HSE06 run on interstitial fluorine in low-density amorphous InGaZnO4 (5.24 g/cm³), fluoride site in the -1 state, F–cation distances 2.18 Å (Ga), 2.20 Å (In), 2.33 Å (In), E_F at the CB edge, vs. ½F2 (remark: a learned potential made the glass; not checked against measurements; one site in one model) finished: formation energy of the defect in the -1 charge state = -2.70 eV